DD-r2SCAN gives Os at the Al position in wurtzite aluminum nitride [P63mc, No. 186] (total magnetic moment 2 μB for q = +3 and 1 μB for q = +2) a mass-weighted displacement ΔQ between the charge states (+3/+2) of 1.86 amu^½ Å and a largest displacement of an atom between the charge states (+3/+2) of 0.11 Å. HISS predicts that Ga on Si's site next to S on Si's site in diamond cubic Si [Fd-3m] (net spin 0 μB at charge +1 and 1 μB at charge 0) has a mass-weighted displacement ΔQ between the charge states (+1/0) of 0.87 amu^½ Å and a largest displacement of an atom between the charge states (+1/0) of 0.07 Å. HISS gives N at the O position in HfZrO4 (HZO) [Pc, No. 7] (O position, neighbour shell 2 Hf + 1 Zr averaging 2.11 Å, spin moment 1 μB at q = +2, 0 μB at q = +1, metastable at q = +1) a mass-weighted displacement ΔQ between the charge states (+2/+1) of 2.63 amu^½ Å and a largest displacement of an atom between the charge states (+2/+1) of 0.21 Å. DD-r2SCAN predicts that N at the O position paired with Si at the Ga position in InGaZnO4 (IGZO) [P2/m, No. 10] (ordered-cation model, O site with local environment Ga×2, Zn×2, mean 2.03 Å, N↑ − N↓ equivalent to 1 μB at q = +3 and 0 μB at q = +2) (remark: the pair isn't bound at some charges) has a mass-weighted displacement ΔQ between the charge states (+3/+2) of 4.12 amu^½ Å and a largest displacement of an atom between the charge states (+3/+2) of 0.39 Å. HISS predicts that F at the O position paired with a vacant Zn site in wurtzite zinc oxide (total magnetic moment 2 μB for q = +1 and 1 μB for q = 0) has a mass-weighted displacement ΔQ between the charge states (+1/0) of 2.82 amu^½ Å and a largest displacement of an atom between the charge states (+1/0) of 0.18 Å. hybrid DFT (HSE06) predicts that an O vacancy near the interface of HfO2/SiO2 on Si(001) (model 2) (0.3 Å into amorphous HfO2 from interface 3 (the second SiO2/HfO2 interface), site bonded to 3 Hf) (remark: one site in one model; a metastable level; this method missed its lab check) has a mass-weighted displacement ΔQ between the charge states (+1/0) of 5.5 amu^½ Å. hybrid DFT (HSE06) predicts that B at the Be position in α-beryllium oxide (total magnetic moment 0 μB for q = +1 and 1 μB for q = 0) (remark: one charge is never the lowest (negative U)) has a mass-weighted displacement ΔQ between the charge states (+1/0) of 2.78 amu^½ Å and a largest displacement of an atom between the charge states (+1/0) of 0.67 Å. DD-r2SCAN predicts that C on Al's site in alpha-Al2O3 [R-3c] (net spin 2 μB at charge +3 and 1 μB at charge +2) has a mass-weighted displacement ΔQ between the charge states (+3/+2) of 1.66 amu^½ Å and a largest displacement of an atom between the charge states (+3/+2) of 0.18 Å. DD-r2SCAN predicts that Ge at the Si position paired with a vacant O site in α-quartz silica (total magnetic moment 1 μB for q = -1 and 0 μB for q = -2) (remark: the same atoms are lower as another defect) has a mass-weighted displacement ΔQ between the charge states (-1/-2) of 5.25 amu^½ Å and a largest displacement of an atom between the charge states (-1/-2) of 0.58 Å. DD-r2SCAN predicts that interstitial W in zinc-blende GaAs [F-43m] (net spin 3 μB at charge +3 and 2 μB at charge +2) has a mass-weighted displacement ΔQ between the charge states (+3/+2) of 2.31 amu^½ Å and a largest displacement of an atom between the charge states (+3/+2) of 0.11 Å. hybrid DFT (HSE06) gives C at the O position paired with H in an interstitial position in bixbyite indium oxide [Ia-3, No. 206] (total magnetic moment 1 μB for q = +2 and 0 μB for q = +1) (remark: it has rearranged away from the named sites; one charge is never the lowest (negative U)) a mass-weighted displacement ΔQ between the charge states (+2/+1) of 2.68 amu^½ Å and a largest displacement of an atom between the charge states (+2/+1) of 0.18 Å. HSE06+D3(BJ) predicts that an interstitial O defect in the near-interface region of an amorphous HfO2/monolayer MoS2 stack (0.2 Å into the monolayer MoS2 from interface 2, bonded to 1 Hf + 1 S at charge 0, bonded to 1 H + 2 Hf at charge -2) (remark: one site in one model; the defect moves or rebonds away from this site; its depth differs with its charge; this method missed its lab check; includes rebonding) has a mass-weighted displacement ΔQ between the charge states (0/-2) of 19.5 amu^½ Å. DD-r2SCAN predicts that Nb at the Mg position in rock salt magnesium oxide (total magnetic moment 2 μB for q = +1 and 3 μB for q = 0) has a mass-weighted displacement ΔQ between the charge states (+1/0) of 1.09 amu^½ Å and a largest displacement of an atom between the charge states (+1/0) of 0.10 Å. hybrid DFT (HSE06) gives Sc at the Hf position in HfSiO4 (hafnium silicate) [I41/amd, No. 141] (total magnetic moment 2 μB for q = +1 and 1 μB for q = 0) (remark: the same atoms are lower as another defect) a mass-weighted displacement ΔQ between the charge states (+1/0) of 2.44 amu^½ Å and a largest displacement of an atom between the charge states (+1/0) of 0.15 Å. hybrid DFT (HSE06) gives P at the C position paired with a native C interstitial in 4H-silicon carbide (k-type C site, M = 0 μB (q = +3), M = 1 μB (q = +2), metastable structure at q = +3) (remark: it has rearranged away from the named sites; the pair isn't bound at some charges) a mass-weighted displacement ΔQ between the charge states (+3/+2) of 3.97 amu^½ Å and a largest displacement of an atom between the charge states (+3/+2) of 0.84 Å. DFT (r2SCAN) predicts that Zn at the Ga position paired with a vacant N site in wurtzite gallium nitride [P63mc, No. 186] (total magnetic moment 1 μB for q = +1 and 0 μB for q = 0) (remark: one charge is never the lowest (negative U)) has a mass-weighted displacement ΔQ between the charge states (+1/0) of 3.49 amu^½ Å and a largest displacement of an atom between the charge states (+1/0) of 0.24 Å. HISS gives Si on Hf's site next to W on Hf's site in monoclinic HfO2 [P21/c] (net spin 2 μB at charge 0 and 1 μB at charge -1, in a metastable form at charge -1) a mass-weighted displacement ΔQ between the charge states (0/-1) of 3.32 amu^½ Å and a largest displacement of an atom between the charge states (0/-1) of 0.18 Å. DFT (r2SCAN) gives Re at the Cd position in cubic cadmium telluride (total magnetization (μB): 4 for q = +1, 5 for q = 0, metastable minimum for q = +1) a mass-weighted displacement ΔQ between the charge states (+1/0) of 6.71 amu^½ Å and a largest displacement of an atom between the charge states (+1/0) of 0.18 Å. DD-r2SCAN predicts that Si at the Sn position in rutile tin dioxide [P42/mnm, No. 136] (total magnetic moment 1 μB for q = +1 and 0 μB for q = 0) has a mass-weighted displacement ΔQ between the charge states (+1/0) of 3.63 amu^½ Å and a largest displacement of an atom between the charge states (+1/0) of 0.28 Å. hybrid DFT (HSE06) predicts that C at the Si position paired with C at the Si position in beta-silicon nitride (total magnetization (μB): 1 for q = +1, 0 for q = 0, metastable minimum for q = 0) (remark: the pair isn't bound at some charges) has a mass-weighted displacement ΔQ between the charge states (+1/0) of 1.00 amu^½ Å and a largest displacement of an atom between the charge states (+1/0) of 0.14 Å. hybrid DFT (HSE06) gives a substitutional S dopant in cubic diamond (carbon) (total magnetic moment 0 μB for q = 0 and 1 μB for q = -1) a mass-weighted displacement ΔQ between the charge states (0/-1) of 0.60 amu^½ Å and a largest displacement of an atom between the charge states (0/-1) of 0.08 Å. HISS gives Al on Ti's site in tetragonal SrTiO3 [I4/mcm] (net spin 1 μB at charge 0 and 0 μB at charge -1) (remark: one charge is never the lowest (negative U); depends on the cell's size; may include a distortion of the host itself) a mass-weighted displacement ΔQ between the charge states (0/-1) of 2.56 amu^½ Å and a largest displacement of an atom between the charge states (0/-1) of 0.17 Å. DD-r2SCAN predicts that N at the O position paired with H in an interstitial position in beta-gallium oxide (O site, CN = 3 (Ga), d_avg = 1.91 Å, M = 1 μB (q = +3), 0 μB (q = +2), metastable at q = +2) (remark: the pair isn't bound at some charges) has a mass-weighted displacement ΔQ between the charge states (+3/+2) of 4.10 amu^½ Å and a largest displacement of an atom between the charge states (+3/+2) of 0.42 Å. DD-r2SCAN predicts that Co at the B position in c-boron nitride (total magnetic moment 2 μB for q = 0 and 3 μB for q = -1) has a mass-weighted displacement ΔQ between the charge states (0/-1) of 0.65 amu^½ Å and a largest displacement of an atom between the charge states (0/-1) of 0.09 Å.